Simulation summary

When Cd2Zn2TeS3 [C2] is calculated with r2SCAN+rVV10, the E_form is -0.76 eV/atom.

We ran r2SCAN on MnZnGe [F-43m] and found that its E_form is 0.05 eV/atom.